| formula | symmetry | theory | result |
|---|---|---|---|
| FeIr3Al4 | P4/mmm | r2SCAN | per-atom electron population of the occupied Fe(3d) states 7.2; mean energy of the filled iron 3d states measured from the Fermi level -1.18 eV; per-atom electron population of the occupied Ir(5d) states 8.2; mean energy of the filled iridium 5d states measured from the Fermi level -3.60 eV; per-atom electron population of the occupied Al(3p) states 2.2; mean energy of the filled aluminum 3p states measured from the Fermi level -4.79 eV |
| monoclinic Ag$_{2}$In$_{2}$SnS$_{6}$ | C2/m | r2SCAN | bulk modulus 39 GPa |